Zn$_2$PdZr$_3$ in P4mm by HSE (remark: doubtful: it includes the strain energy of another functional's geometry) -> heat of formation -0.43 eV atom⁻¹